Q: What does harmonic transition-state theory on rev-vdW-DF2 give for the reaction AlH(CH3)2* → AlH(CH3)* + CH3* on Al/Ni-terminated NiAl(110) precovered with 2.4 (Cp) per nm² (1.64 nm² cell) (remark: this method missed its lab check on clean surfaces' barriers; the search may have missed a lower arrangement of the layer)?
A: The log10 of the backward rate constant in s⁻¹ (300 °C, per site at unit coverages) is 10.0.

Q: What does harmonic transition-state theory on RPBE//rev-vdW-DF2 give for the reaction Al(CH3)2(Cp)* → Al(CH3)2* + (Cp)* on Al-terminated Ni2Al3(10-11)?
A: The log10 of the backward rate constant in s⁻¹ (300 °C, per site at unit coverages) is 6.1 and the log10 of the reaction probability per collision from the gas (300 °C) is -3.4.

Q: What does harmonic transition-state theory on RPBE//rev-vdW-DF2 give for the reaction AlH2(iPr-amd)* → AlH2* + iPr-amd* on Al/Cu-terminated θ-CuAl2(101) (iPr-amd: N,N'-diisopropylacetamidinate)?
A: The log10 of the backward rate constant in s⁻¹ (300 °C, per site at unit coverages) is 3.3 and the log10 of the reaction probability per collision from the gas (300 °C) is -19.6.

Q: What does harmonic transition-state theory on rev-vdW-DF2 give for the Al(C2H5)3Cl + RuCl(CO)3 → Al(C2H5)2Cl + Ru(C2H5)Cl(CO)3 reaction with all species adsorbed on Al/Ru-terminated RuAl(110) (remark: this method missed its lab check on barriers; a ligand is bound by another atom than usual; a lower path, on which other bonds change too, may exist; the barrier may be far too high, as the path may not begin at the reactant's lowest pose; only an estimate, as no saddle converged)?
A: The log10 of the backward rate constant in s⁻¹ (300 °C, per site at unit coverages) is -14.1.

Task: estimate the harmonic transition-state theory on optB88-vdW//rev-vdW-DF2 result for the reaction Al(CH3CH(CH2)CH3)2(iPr-amd)* → Al(CH3CH(CH2)CH3)2* + iPr-amd* on Al/Cu-terminated η2-CuAl(001) (axes b < c < a) (iPr-amd: N,N'-diisopropylacetamidinate) (remark: the same calculation in rev-vdW-DF2 missed its lab check on barriers; no saddle, as the path falls straight to the products).
Answer: log10 of the backward rate constant in s⁻¹ (300 °C, per site at unit coverages) 7.0 and log10 of the reaction probability per collision from the gas (300 °C) 0.0

Task: estimate the harmonic transition-state theory on r2SCAN+rVV10//rev-vdW-DF2 result for SiHN(C(CH3)(NCH(CH3)2))(CH(CH3)2)(a) → SiN(C(CH3)(NCH(CH3)2))(CH(CH3)2)(a) + H(a) over NiSi(010) (Ni/Si-terminated, axes b < a < c) (remark: the same calculation in rev-vdW-DF2 missed its lab check on barriers; the surface itself rearranges).
Answer: log10 of the backward rate constant in s⁻¹ (300 °C, per site at unit coverages) 2.8

Q: What does harmonic transition-state theory on r2SCAN+rVV10//rev-vdW-DF2 give for Si2H6* + F* → SiH3SiH2* + HF* over Mo(321) at an F precoverage of 10.8 per nm² (A = 1.11 nm²) (remark: the same calculation in rev-vdW-DF2 missed its lab check on clean surfaces' barriers; an adsorbed state may be short-lived; the barrier may be far too high, as the path may not begin at the reactant's lowest pose)?
A: The log10 of the backward rate constant in s⁻¹ (300 °C, per site at unit coverages) is -0.6.

Task: estimate the harmonic transition-state theory on rev-vdW-DF2 result for the reaction SiH3CH3* → CH3* + SiH3* on Si-terminated Mo3Si(110) precovered with 7.4 Br per nm² (1.35 nm² cell) (remark: this method missed its lab check on clean surfaces' barriers; the layer rearranges into a higher form than its reference, and a lower one may exist; an adsorbed state may be short-lived).
Answer: log10 of the backward rate constant in s⁻¹ (300 °C, per site at unit coverages) 12.6

Task: estimate the harmonic transition-state theory on RPBE//rev-vdW-DF2 result for the surface reaction Si(CH3)3(OC(CH3)(CHC(CH3)(O)))(ads) → Si(CH3)2(OC(CH3)(CHC(CH3)(O)))(ads) + CH3(ads) on Co(0001) (remark: DFT didn't follow the whole path).
Answer: log10 of the backward rate constant in s⁻¹ (300 °C, per site at unit coverages) -0.5 and log10 of the reaction probability per collision from the gas (300 °C) -29.3

Q: What does harmonic transition-state theory on RPBE//rev-vdW-DF2 give for the reaction CH3F* → CH3* + F* on Ir(100)?
A: The log10 of the backward rate constant in s⁻¹ (300 °C, per site at unit coverages) is -3.7 and the log10 of the reaction probability per collision from the gas (300 °C) is -17.2.

Task: estimate the harmonic transition-state theory on rev-vdW-DF2 result for the reaction Si3H8* → SiH3SiHSiH3* + H* on Ni-terminated δ-Ni2Si(100) (axes b < a < c) precovered with 2.9 CH2CHCH2 per nm² (A = 1.05 nm²) (remark: this method missed its lab check on clean surfaces' barriers; the layer rearranges into a higher form than its reference, and a lower one may exist; an adsorbate has partly split; an adsorbed state may be short-lived).
Answer: log10 of the backward rate constant in s⁻¹ (300 °C, per site at unit coverages) 9.8

Q: What does harmonic transition-state theory on r2SCAN+rVV10//rev-vdW-DF2 give for the reaction ZrCp2Cl2* + AlCl3* → ZrCp2Cl* + AlCl4* on Al-terminated D023-ZrAl3(110) (remark: the same calculation in rev-vdW-DF2 missed its lab check on barriers; only an estimate, as no saddle converged; further bonds break past the saddle)?
A: The log10 of the backward rate constant in s⁻¹ (300 °C, per site at unit coverages) is 8.7.